DFT results

[optB88-vdW//rev-vdW-DF2] the reaction MoCl4(g) + 2 HCOOH(g) → Mo(s) + 2 CO2(g) + 4 HCl(g) (remark: this method missed its lab check, putting depositions too far uphill): electronic reaction energy = 0.73 eV, reaction free energy with each gas at 1 bar (200 °C) = -1.27 eV, reaction free energy with each gas at 1 bar (300 °C) = -1.61 eV, reaction free energy with each gas at 1 bar (400 °C) = -1.95 eV
[rev-vdW-DF2] reaction Ru(tmm)(CO)3(g) + 5/2 HCHO(g) → Ru(s) + 2 C2H4(g) + 11/2 CO(g) + 3/2 H2(g), tmm: trimethylenemethane (remark: this method missed its lab check, putting depositions too far uphill): electronic reaction energy = 3.73 eV, reaction free energy with each gas at 1 bar (200 °C) = -0.57 eV, reaction free energy with each gas at 1 bar (300 °C) = -1.36 eV, reaction free energy with each gas at 1 bar (400 °C) = -2.14 eV
[r2SCAN+rVV10//rev-vdW-DF2] reaction Ir(acac)(CO)2(g) → Ir(s) + CH3C(O)CHCCH2(g) + 1/2 CO2(g) + 3/2 CO(g) + 1/2 H2O(g), acac: acetylacetonate (remark: this method missed its lab check, putting depositions too far uphill): electronic reaction energy = 2.88 eV, reaction free energy with each gas at 1 bar (200 °C) = 0.77 eV, reaction free energy with each gas at 1 bar (300 °C) = 0.37 eV, reaction free energy with each gas at 1 bar (400 °C) = -0.02 eV
[r2SCAN+rVV10//rev-vdW-DF2] reaction NiCp2(g) + 6 SiH2Cl2(g) → NiSi2(s) + 2 CpH(g) + 4 SiHCl3(g) + 3 H2(g) (remark: this method missed its lab check, putting depositions too far uphill): electronic reaction energy = -2.14 eV, reaction free energy with each gas at 1 bar (200 °C) = -2.95 eV, reaction free energy with each gas at 1 bar (300 °C) = -3.11 eV, reaction free energy with each gas at 1 bar (400 °C) = -3.28 eV
[rev-vdW-DF2] reaction RhH(CO)4(g) + 4 O3(g) → Rh(s) + 4 CO2(g) + 1/2 H2(g) + 4 O2(g) (remark: this method missed its lab check, putting depositions too far uphill): electronic reaction energy = -15.74 eV, reaction free energy with each gas at 1 bar (200 °C) = -17.49 eV, reaction free energy with each gas at 1 bar (300 °C) = -17.88 eV, reaction free energy with each gas at 1 bar (400 °C) = -18.25 eV
[optB88-vdW//rev-vdW-DF2] the reaction TaF5(g) + H2(g) + NH3(g) → TaN(s) + 5 HF(g) (remark: this method missed its lab check, putting depositions too far uphill): electronic reaction energy = 3.83 eV, reaction free energy with each gas at 1 bar (200 °C) = 2.70 eV, reaction free energy with each gas at 1 bar (300 °C) = 2.46 eV, reaction free energy with each gas at 1 bar (400 °C) = 2.22 eV
[optB88-vdW//rev-vdW-DF2] reaction MoO2Br2(g) + 3 SiH3CH3(g) → MoSi2(s) + SiBr2(g) + 2 CO(g) + 15/2 H2(g) + CH3(g) (remark: this method missed its lab check, putting depositions too far uphill): electronic reaction energy = 6.28 eV, reaction free energy with each gas at 1 bar (200 °C) = 1.08 eV, reaction free energy with each gas at 1 bar (300 °C) = 0.19 eV, reaction free energy with each gas at 1 bar (400 °C) = -0.71 eV
[rev-vdW-DF2] reaction 3 Al3Ti(s) + AlH3(N(CH3)3)(g) → AlN(s) + 3 TiC(s) + 9 Al(s) + 6 H2(g) (remark: this method missed its lab check, putting depositions too far uphill): electronic reaction energy = -2.67 eV, reaction free energy with each gas at 1 bar (200 °C) = -6.53 eV, reaction free energy with each gas at 1 bar (300 °C) = -7.11 eV, reaction free energy with each gas at 1 bar (400 °C) = -7.70 eV